Computed values

Mo (Im-3m), Cl-O pair (Cl on Mo's site and interstitial O), 108-site supercell, 2.36 Å apart, sharing no host neighbours, O beside 5 Mo
functional: PBEsol on rescaled r2SCAN geometries
remark: not checked against measurements; the interaction reaches far, so further shells and periodic images may matter
E_bind (> 0 attractive, < 0 repulsive): 1.924 eV

Ru (P63/mmc), N-O pair (interstitial N and interstitial O), 96-site supercell, 2.23 Å apart, sharing 1 host neighbour, N beside 4 Ru, O beside 4 Ru
functional: DFT (r2SCAN)
remark: not checked against measurements
E_bind (> 0 attractive, < 0 repulsive): -1.083 eV

one Cl atom on free-standing pristine monolayer 1H-WSe2
functional: rev-vdW-DF2 on r2SCAN+rVV10 geometries
remark: barely checked against measurements
atomic binding energy at the strongest binding site (free-atom reference, exothermic positive): 1.16 eV
deepest-site energy with respect to half a Cl₂ molecule: 0.26 eV

one V atom on free-standing monolayer 1H-WSe2 with a vacancy of one W and all its six Se neighbours
functional: HSE06+rVV10 on r2SCAN+rVV10 geometries
remark: the same calculation in r2SCAN+rVV10 missed its lab check; includes a lasting relaxation of the sheet; the empty opening is metastable
E_sheet + E_free atom − E_sheet+atom at the most stable site: 6.15 eV
ETS − E_free atom for penetration through the sheet: -5.06 eV
most favorable site energy, adatom on the perfect sheet as reference: -4.94 eV
energy of the penetration transition state referenced to the adatom on the pristine sheet: -3.85 eV

single Na adatom on free-standing pristine monolayer 1H-WSe₂ under 6% biaxial tensile strain
functional: RPBE on r2SCAN+rVV10 geometries
remark: the same calculation in r2SCAN+rVV10 missed its lab check
E_sheet + E_free atom − E_sheet+atom at the most stable site: 1.02 eV
ETS − E_free atom for penetration through the sheet: 2.21 eV

nickel silicide (NiSi) (Pnma), Ga-O pair (Ga on Si's site and O off-centre on a vacant Ni site), MnP-type, 96-site supercell, pair separation 3.63 Å, lattice-site separation 4.09 Å, no common host neighbors, O coordinated by 3 Si
functional: RPBE on rescaled r2SCAN geometries
remark: not checked against measurements; may include binding to the vacancy beside O
E_bind (> 0 attractive, < 0 repulsive): -0.002 eV

one F atom on free-standing graphene with a single C vacancy whose 3 rim atoms are replaced by N
functional: RPBE-D3(0) on r2SCAN+rVV10 geometries
remark: barely checked against measurements
atomic binding energy at the strongest binding site (free-atom reference, exothermic positive): 2.48 eV
deepest-site energy with respect to half a F₂ molecule: -1.51 eV
lowest-energy-site energy relative to adsorption on the pristine layer: -0.95 eV

isolated N atom on unsupported graphene with a DV defect
functional: r2SCAN+rVV10
remark: barely checked against measurements
atomic binding energy at the strongest binding site (free-atom reference, exothermic positive): 7.19 eV
deepest-site energy with respect to half a N₂ molecule: -2.41 eV
lowest-energy-site energy relative to adsorption on the pristine layer: -6.73 eV

one N atom on an unsupported h-BN monolayer with a 21.8° misorientation tilt boundary of five- and seven-membered rings bearing B–B bonds, side-asymmetric relaxed defect, upper side defined by convention
functional: rev-vdW-DF2 on r2SCAN+rVV10 geometries
remark: barely checked against measurements
atomic binding energy at the strongest binding site (free-atom reference, exothermic positive): 4.66 eV
deepest-site energy with respect to half a N₂ molecule: 0.45 eV
lowest-energy-site energy relative to adsorption on the pristine layer: -4.15 eV

Co (Fm-3m, cubic), interstitial-interstitial C–O complex, 108-site cell, pair distance 2.58 Å, 2 common host neighbours, C and O with 6 and 6 Co neighbours respectively, moments antiparallel
functional: PBEsol on rescaled r2SCAN geometries
remark: not checked against measurements
E_bind (> 0 attractive, < 0 repulsive): -0.192 eV

atomic boron (one atom) on free-standing pristine ML 1H-WSe₂
functional: r2SCAN+rVV10
remark: barely checked against measurements; a lower site may be missing
atomic binding energy at the strongest binding site (free-atom reference, exothermic positive): 3.22 eV

Cu (Fm-3m), Co-B pair (Co on Cu's site and interstitial B), 108-site supercell
functional: DFT (r2SCAN)
remark: not checked against measurements; the lone B has another site of nearly the same energy; the functionals find different magnetic states; a lower filling of the d orbitals may be missing
binding energy (most stable structure identified, positive for attraction and negative for repulsion): 0.388 eV